{"formula": "MgAgAs-type ErAuSn", "xc": "r2SCAN", "remark": "4f levels left out", "theoretical electronic band gap [eV]": 0.1}
{"formula": "Cs2O2", "sg": "Cmce", "xc": "GW (G₀W₀@r2SCAN)", "theoretical electronic band gap [eV]": 3.8}
{"formula": "PbBOF3", "sg": "P21", "xc": "r2SCAN", "theoretical electronic band gap [eV]": 5.0}
{"formula": "Tl₂ThSnTe₄", "sg": "C2/m, monoclinic", "xc": "HSE06", "theoretical electronic band gap [eV]": 1.2}
{"formula": "RbGaSe₂", "sg": "C2, monoclinic", "xc": "r2SCAN", "theoretical electronic band gap [eV]": 2.1}
{"formula": "Li6PCl3", "sg": "P-6m2", "xc": "r2SCAN", "theoretical electronic band gap [eV]": 2.5}
{"formula": "Lu2NCl2", "sg": "P-3m1", "xc": "rev-vdW-DF2", "theoretical electronic band gap [eV]": 0.0}
{"formula": "Na₂Sr₂O₃", "sg": "R3̄m, rhombohedral", "xc": "r2SCAN+rVV10", "theoretical electronic band gap [eV]": 3.6}
{"formula": "NaAuO₂", "sg": "Pmna, orthorhombic", "xc": "HSE06", "theoretical electronic band gap [eV]": 2.6}
{"formula": "BaCa3Zr4O12", "sg": "Im-3", "xc": "r2SCAN", "theoretical electronic band gap [eV]": 4.3}
{"formula": "elpasolite Cs₂NaYCl₆", "xc": "r2SCAN", "theoretical electronic band gap [eV]": 5.6}
{"formula": "Zn₂Fe(PO₄)₂", "sg": "P3̄, trigonal", "xc": "r2SCAN+U", "theoretical electronic band gap [eV]": 2.9}
{"formula": "BaZnF₄", "sg": "I4₁/a, tetragonal", "xc": "DD-r2SCANH with spin-orbit coupling", "theoretical electronic band gap [eV]": 10.9}
{"formula": "K₃PtH₆", "sg": "I4/mmm, tetragonal", "xc": "r2SCAN", "theoretical electronic band gap [eV]": 3.3}
{"formula": "Na₃NbO₄", "sg": "Pmn2₁, orthorhombic", "xc": "r2SCAN", "theoretical electronic band gap [eV]": 4.7}
{"formula": "Y₂PdAl", "sg": "Fm3̄m, cubic", "xc": "r2SCAN", "theoretical electronic band gap [eV]": 0.0}
{"formula": "BeBC3N3", "sg": "R3m", "xc": "r2SCAN", "theoretical electronic band gap [eV]": 2.2}
{"formula": "In₃Si₂H₂S₃", "sg": "P2₁/m, monoclinic", "xc": "DD-RSH-CAM with spin-orbit coupling", "theoretical electronic band gap [eV]": 1.8}
{"formula": "BaSn₂S₂", "sg": "P3̄m1, trigonal", "xc": "HSE06", "theoretical electronic band gap [eV]": 0.0}
{"formula": "K₃PdH₃", "sg": "P4/mmm, tetragonal", "xc": "evGW0", "theoretical electronic band gap [eV]": 2.3}
{"formula": "Sr₂AuSb", "sg": "Fm3̄m, cubic", "xc": "HSE06", "theoretical electronic band gap [eV]": 0.9}
{"formula": "CsGaSeBr₂", "sg": "P1̄, triclinic", "xc": "HSE06", "theoretical electronic band gap [eV]": 3.9}
{"formula": "HfHCl", "sg": "R3̄m, rhombohedral", "xc": "r2SCAN+rVV10", "theoretical electronic band gap [eV]": 0.0}
{"formula": "thiogallate-type Hg₂SnSe₄", "xc": "DD-r2SCANH with spin-orbit coupling", "theoretical electronic band gap [eV]": 1.1}
{"formula": "perovskite-type RbNbO3", "sg": "Amm2", "xc": "r2SCAN", "theoretical electronic band gap [eV]": 2.8}
{"formula": "CuNbCl₆", "sg": "R3, rhombohedral", "xc": "HSE06", "theoretical electronic band gap [eV]": 1.8}
{"formula": "LaAcF₆", "sg": "P6̄m2, hexagonal", "xc": "DD-r2SCANH with spin-orbit coupling", "theoretical electronic band gap [eV]": 11.8}
{"formula": "Si2O3F2", "sg": "Cc", "xc": "HSE06", "theoretical electronic band gap [eV]": 8.1}
{"formula": "Ag₄PbSI₄", "sg": "P3m1, trigonal", "xc": "HSE06", "theoretical electronic band gap [eV]": 1.8}
{"formula": "Li₂BaTa₂O₇", "sg": "I4/mmm, tetragonal", "xc": "r2SCAN", "theoretical electronic band gap [eV]": 2.7}
{"formula": "BeIn₂Te₄", "sg": "I4̄, tetragonal", "xc": "r2SCAN+rVV10", "theoretical electronic band gap [eV]": 1.3}
{"formula": "YAgS₂", "sg": "Pnma, orthorhombic", "xc": "DD-r2SCANH with spin-orbit coupling", "theoretical electronic band gap [eV]": 3.6}